DFT results

Calculations on a surface O atom (bonded to Si, and to Ta of the adsorbate; 0.4 Å below the adsorbate-free surface's top heavy atom; one of 3 alike) beside the adsorbed product of the step O-H* + (O)2TaCl3* → (O)3TaCl2* + HCl (earlier: TaCl5 binds at O-H and loses Cl as HCl, then the grafted group loses Cl as HCl to another O-H) on amorphous SiO2 surface at a coverage of 4.1 OH per nm² (coverage 0.69 per nm²) with HSE06 ΔSCF on r2SCAN+rVV10 geometries (remark: its lab check passed, but had no case like this; one small patch, and a learned potential made the glass; the surface is metastable, as it has a lower form; the product may have lower forms) yield an E_B(O 1s) (adsorbate-free surface E_vac = 0, calibrated to one experimental line) of 537.81 eV and an E_B(O 1s) − E_B(substrate O 1s) of -0.36 eV.